When a surface As atom (bonded to 3 Ga and As; 0.2 Å below the adsorbate-free surface's top heavy atom) beside reacted SF6 (split into F3S (with no bond to the surface) and 3 × F (on Ga)) on bare (110) face of GaAs (adsorbate coverage of 0.74 per nm²) is calculated with r2SCAN on r2SCAN+rVV10 geometries (remark: other products may be lower), the ground-state partial charge on As from Bader analysis is -0.56 e and the QTAIM charge of As in the presence of the core hole, including the hole's charge is -0.66 e.